Crystal & Case & Functional & Result \\
\hline
first intermediate of aqueous Si-N bond cleavage by H2O, assisted by H2SO4, in Si(NHSiH3)3-NH2 (silicon nitride cluster model) & 3 further explicit waters, etchant at 1 mol/L, its parts already together, associative path; at this point: adduct & ωB97M-V/SMD//B3LYP-D4 & WBI(Si–N_leaving) 0.43; IAO net charge q(Si) of the central atom 1.71 e; leaving-nitrogen IAO charge -0.75 e; Si-O Wiberg bond order (new bond) 0.38 \\
third transition state in the aqueous cleavage of the Si-N bond of Si(OSiH3)(NH2)2-NHSiH3 (a cluster model of silicon oxynitride) by H3PO4 & 3 further explicit waters, etchant at 1 mol/L, associative path; at this point: Si-O forms & ωB97M-V/SMD//B3LYP-D4 & WBI(Si–N_leaving) 0.72; IAO net charge q(Si) of the central atom 1.76 e; leaving-nitrogen IAO charge -1.20 e; bond order (Wiberg) of the nascent Si–O bond 0.22 \\
second transition state for Si-N bond cleavage in the silicon nitride cluster model Si(OH)2F-NHSiH3 by HF in water & 3 further explicit waters, etchant at 1 mol/L, associative path; at this point: H transfer & ωB97M-V/SMD//B3LYP-D4 & WBI(Si–N_leaving) 0.61; IAO net charge q(Si) of the central atom 1.92 e; leaving-nitrogen IAO charge -1.10 e \\
third intermediate in the aqueous cleavage of the Si-N bond of Si(NHSiH3)2(OH)-NHSiH3 (a cluster model of silicon nitride) by water (helped by NH3) & 3 further explicit waters, etchant at 1 mol/L, associative path; at this point: adduct & ωB97M-V/SMD//B3LYP-D4 & WBI(Si–N_leaving) 0.36; IAO net charge q(Si) of the central atom 1.75 e; leaving-nitrogen IAO charge -0.94 e \\
second transition state in the aqueous cleavage of the Si-N bond of Si(OH)2-NH in the ring Si(OH)2NH(SiH2NH) (a cluster model of silicon nitride) by water & 3 further explicit waters, in pure water, associative path; at this point: Si-N breaks and 3 H transfers & ωB97M-V/SMD//B3LYP-D4 & WBI(Si–N_leaving) 0.22; IAO net charge q(Si) of the central atom 1.80 e; leaving-nitrogen IAO charge -0.99 e \\
first transition state in the aqueous cleavage of the Si-N bond of Si(NHSiH3)3-NH2 (a cluster model of silicon nitride) by water & 3 further explicit waters, in pure water, associative path; at this point: Si-O forms & ωB97M-V/SMD//B3LYP-D4 & WBI(Si–N_leaving) 0.56; IAO net charge q(Si) of the central atom 1.74 e; leaving-nitrogen IAO charge -0.78 e; bond order (Wiberg) of the nascent Si–O bond 0.14 \\
second intermediate in the aqueous cleavage of the Si-N bond of Si(OSiH3)3-NHSiH3 (a cluster model of silicon oxynitride) by water & 3 further explicit waters, in pure water, associative path; at this point: adduct & ωB97M-V/SMD//B3LYP-D4 & WBI(Si–N_leaving) 0.67; IAO net charge q(Si) of the central atom 1.81 e; leaving-nitrogen IAO charge -1.14 e \\
the fourth transition state in the aqueous cleavage of the Si-N bond of Si(OH)3-NH2 (a cluster model of silicon nitride) by F⁻ & 2 further explicit waters, etchant at 1 mol/L, associative path; at this point: Si-N breaks & ωB97M-V/SMD//B3LYP-D4 & WBI(Si–N_leaving) 0.21; IAO net charge q(Si) of the central atom 1.88 e; leaving-nitrogen IAO charge -0.81 e \\
the third intermediate in the aqueous cleavage of the Si-N bond of Si(NH2)2(OH)-NHSiH3 (a cluster model of silicon nitride) by NH2OH (by its O) & 3 further explicit waters, etchant at 1 mol/L, associative path; at this point: adduct & ωB97M-V/SMD//B3LYP-D4 & WBI(Si–N_leaving) 0.39; IAO net charge q(Si) of the central atom 1.74 e; leaving-nitrogen IAO charge -0.93 e \\
the sixth transition state in the aqueous cleavage of the Si-N bond of Si(NH2)2F-NHSiH3 (a cluster model of silicon nitride) by NH3 & 3 further explicit waters, etchant at 1 mol/L, associative path; at this point: Si-N breaks & ωB97M-V/SMD//B3LYP-D4 & WBI(Si–N_leaving) 0.18; IAO net charge q(Si) of the central atom 1.78 e; leaving-nitrogen IAO charge -0.97 e \\
intermediate in the aqueous cleavage of the Si-N bond of Si(OH)3-N(SiH3)2 (a cluster model of silicon nitride) by NH3 & 3 further explicit waters, etchant at 1 mol/L, associative path; at this point: adduct & ωB97M-V/SMD//B3LYP-D4 & WBI(Si–N_leaving) 0.32; IAO net charge q(Si) of the central atom 1.81 e; leaving-nitrogen IAO charge -1.11 e \\
fourth transition state in the aqueous cleavage of the Si-N bond of Si(NH2)3-NH2 (a cluster model of silicon nitride) by water (helped by HF) & 3 further explicit waters, etchant at 1 mol/L, associative path; at this point: Si-N breaks & ωB97M-V/SMD//B3LYP-D4 & WBI(Si–N_leaving) 0.11; IAO net charge q(Si) of the central atom 1.80 e; leaving-nitrogen IAO charge -0.85 e \\
the second intermediate in the aqueous cleavage of the Si-N bond of Si(NH2)2F-NHSiH3 (a cluster model of silicon nitride) by acid hydrolysis with H3O⁺ & 6 further explicit waters, etchant at 1 mol/L, associative path; at this point: adduct & ωB97M-V/SMD//B3LYP-D4 & WBI(Si–N_leaving) 0.78; IAO net charge q(Si) of the central atom 1.81 e; leaving-nitrogen IAO charge -1.18 e; Si-O Wiberg bond order (new bond) 0.66 \\
fourth transition state in the aqueous cleavage of the Si-N bond of Si(NH2)2-NH in the ring Si(NH2)2NH(SiH2NH)2 (a cluster model of silicon nitride) by acid hydrolysis with H3O⁺ & 3 further explicit waters, etchant at 1 mol/L, associative path; at this point: H transfer & ωB97M-V/SMD//B3LYP-D4 & WBI(Si–N_leaving) 0.53; IAO net charge q(Si) of the central atom 1.75 e; leaving-nitrogen IAO charge -1.01 e \\
first intermediate in the aqueous cleavage of the Si-N bond of SiF3-NHSiH3 (a cluster model of silicon nitride) by NH2OH (by its O) & 3 further explicit waters, etchant at 1 mol/L, associative path; at this point: adduct & ωB97M-V/SMD//B3LYP-D4 & WBI(Si–N_leaving) 0.81; IAO net charge q(Si) of the central atom 1.98 e; leaving-nitrogen IAO charge -1.20 e; Si-O Wiberg bond order (new bond) 0.37 \\
second intermediate in the aqueous cleavage of the Si-N bond of Si(OPO(OH)2)(OH)2-NHSiH3 (a cluster model of nitride in phosphoric acid) by acid hydrolysis with H3O⁺ & 3 further explicit waters, etchant at 1 mol/L, associative path; at this point: adduct & ωB97M-V/SMD//B3LYP-D4 & WBI(Si–N_leaving) 0.42; IAO net charge q(Si) of the central atom 1.86 e; leaving-nitrogen IAO charge -0.93 e \\
first intermediate in the aqueous cleavage of the Si-N bond of Si(OH)2-NH in the ring Si(OH)2NH(SiH2NH)3 (a cluster model of silicon nitride) by HF & 3 further explicit waters, etchant at 1 mol/L, associative path; at this point: adduct & ωB97M-V/SMD//B3LYP-D4 & WBI(Si–N_leaving) 0.70; IAO net charge q(Si) of the central atom 1.84 e; leaving-nitrogen IAO charge -1.17 e; Si-F Wiberg bond order (new bond) 0.50 \\
fifth intermediate in the aqueous cleavage of the Si-N bond of Si(NHSiH3)(NH2)2-NHSiH3 (a cluster model of silicon nitride) by HF2⁻ & 3 further explicit waters, etchant at 1 mol/L, associative path; at this point: adduct & ωB97M-V/SMD//B3LYP-D4 & WBI(Si–N_leaving) 0.38; IAO net charge q(Si) of the central atom 1.75 e; leaving-nitrogen IAO charge -0.95 e; Si-F Wiberg bond order (new bond) 0.47 \\
third transition state in the aqueous cleavage of the Si-N bond of Si(OSiH3)3-NHSiH3 (a cluster model of silicon oxynitride) by OH⁻ & 3 further explicit waters, etchant at 1 mol/L, associative path; at this point: Si-N breaks and H transfer & ωB97M-V/SMD//B3LYP-D4 & WBI(Si–N_leaving) 0.34; IAO net charge q(Si) of the central atom 1.81 e; leaving-nitrogen IAO charge -0.94 e \\
second Si–N cleavage intermediate of Si(OH)3-N(SiH3)2 (SiN_x cluster model) in water with H2F3⁻ as the attacking species & 3 further explicit waters, etchant at 1 mol/L, associative path; at this point: adduct & ωB97M-V/SMD//B3LYP-D4 & WBI(Si–N_leaving) 0.31; IAO net charge q(Si) of the central atom 1.90 e; leaving-nitrogen IAO charge -1.12 e; Si-F Wiberg bond order (new bond) 0.53 \\
second intermediate in the aqueous cleavage of the Si-N bond of Si(NH2)2(OH)-N(SiH3)2 (a cluster model of silicon nitride) by HF with H3O⁺ & 3 further explicit waters, etchant at 1 mol/L, its parts already together, associative path; at this point: adduct & ωB97M-V/SMD//B3LYP-D4 & WBI(Si–N_leaving) 0.71; IAO net charge q(Si) of the central atom 1.85 e; leaving-nitrogen IAO charge -1.35 e; Si-F Wiberg bond order (new bond) 0.59 \\
second intermediate in the aqueous cleavage of the Si-N bond of Si(NH2)F2-N(SiH3)2 (a cluster model of silicon nitride) by F⁻ & 3 further explicit waters, etchant at 1 mol/L, associative path; at this point: adduct & ωB97M-V/SMD//B3LYP-D4 & WBI(Si–N_leaving) 0.58; IAO net charge q(Si) of the central atom 1.88 e; leaving-nitrogen IAO charge -1.33 e; Si-O Wiberg bond order (new bond) 0.59 \\
fourth transition state in the aqueous cleavage of the Si-N bond of SiF2-NH in the ring SiF2NH(SiH2NH)2 (a cluster model of silicon nitride) by HF & 3 further explicit waters, etchant at 1 mol/L, associative path; at this point: Si-N breaks & ωB97M-V/SMD//B3LYP-D4 & WBI(Si–N_leaving) 0.10; IAO net charge q(Si) of the central atom 1.95 e; leaving-nitrogen IAO charge -1.01 e \\
fifth transition state in the aqueous cleavage of the Si-N bond of Si(NH2)3-NHSiH3 (a cluster model of silicon nitride) by water (helped by H3PO4) & 3 further explicit waters, etchant at 1 mol/L, associative path; at this point: H transfer & ωB97M-V/SMD//B3LYP-D4 & WBI(Si–N_leaving) 0.45; IAO net charge q(Si) of the central atom 1.74 e; leaving-nitrogen IAO charge -0.93 e \\